Simulation summary

Formula	Method	Highest NQR line (O) [MHz]
cubic WMgSr₂O₆	DFT-r2SCAN	0.060